Calculated properties

| formula | symmetry | theory | remark | density [g/cm³] |
|---|---|---|---|---|
| Ba2MgAu3As4 | P-4m2 | r²SCAN | - | 8.41 |
| PrBi | P4/mmm | r2SCAN+rVV10 | elastically unstable | 9.39 |
| Ca2MgZn3Si4 | P-4m2 | r²SCAN | - | 3.67 |
| Co5ZnAl2B2 | P4/mbm | r²SCAN | - | 7.23 |
| Au4Ga3Sn | Pmm2 | r²SCAN | - | 12.2 |
| Ba2Pd3CuSn4 | P-4m2 | r²SCAN | - | 7.73 |
| Sc2MgN | Cmcm | r²SCAN | - | 3.07 |
| Sn5Te4S | R3m | r2SCAN+rVV10 | - | 6.27 |